Calculated properties

Ge2N8Si3Sn [C2, #5]; SevenNet-l3i5 (machine-learned potential); atomic volume: 11.3 Å3/atom
(11-20)-oriented AlAsIn2P2 surface [P3m1, #156], thickness t = 6.2 Å; DFT (PBE); electron affinity (EA): 4.59 eV
ordered In0.5Ga1.5O3 [Cm, #8], substitutional N on the O site (site 6 of 6), 1 in every 18 substituted; DFT (r2SCAN); net spin magnetisation per cell: 1 μ_B; maximum spin magnetic moment on a single atom: 0.657 μ_B
(11-20)-oriented NiAs-type CrSb surface, thickness t = 4.0 Å; DFT (LDA) (remark: doubtful: it includes the strain energy of another functional's geometry); E_surf: 1.03 J/m^2
(001)-oriented B2CoNi surface [P21/m, #11], thickness t = 16.0 Å; DFT (PBEsol); workfunction: 4.69 eV
2H-S2Sn, at a (0001) biaxial strain of -1.6%; PBE0; calculated max. energy gap near EF: 2.897 eV; calculated energy gap between occupied and unoccupied states: 2.897 eV [expt.: unstrained S2Sn (CdI2 type, berndtite, P-3m1): band gap 2.2 eV]
Zr2N2S [P63/mmc], As substituting for S, 25% As; DFT (PBE) (remark: doubtful); net spin magnetisation per cell: 0.102 μ_B; maximum spin magnetic moment on a single atom: 0.051 μ_B
cubic BaZrO3 [Pm-3m], Ni substituting for Zr, 1 in 7; DFT (PBE); cell parameter a: 4.184 Å; ⟨d⟩ from the doped site to its 6 NNs: 1.985 Å; volume change per atom: -3.281 %
CdGe2O7Sn [C2, #5]; GW (G0W0@PBE); calculated band gap Eg: 3.22 eV
(100)-oriented Ge2Pd2Sr surface [I4/mmm, #139], thickness t = 8.7 Å; optB88-vdW; electronic DOS in a window of about ±0.2 eV centered on the Fermi energy: 0.604 states/eV per atom
N6Ta5V [P-6, #174]; WC; calculated band gap Eg: 0.00 eV
(110)-oriented rock-salt PSc surface [Fm-3m, #225], thickness t = 3.7 Å; DFT (LDA) (remark: doubtful: it includes the strain energy of another functional's geometry); E_surf: 1.60 J/m^2
Ge5Si6Sn [P31m, #157]; GFN1-xTB (tight binding); atomic volume: 23.7 Å3/atom
2H-Se2Ta [P63/mmc, #194], neutral Ta vacancy, 24-atom simulation cell, Ta-rich chemical potentials; DFT (r2SCAN) (remark: doubtful: it includes the strain energy of another functional's geometry); E_form: 4.13 eV
2H-AlP, substitutional Sn on the Al site, Sn doping level: 5.56%; mBJ; calculated max. energy gap near EF: 2.174 eV; calculated energy gap between occupied and unoccupied states: 0.000 eV [expt.: undoped AlP (zincblende, F-43m): band gap 2.49 eV (0 K, indirect)]
(0001)-oriented BiLi3 surface [P63/mmc, #194], thickness t = 17.0 Å; DFT (PBE); ionisation energy: 3.03 eV [expt.: BiLi3 (Fm-3m): ionisation energy 3.6 eV (photoemissive threshold)]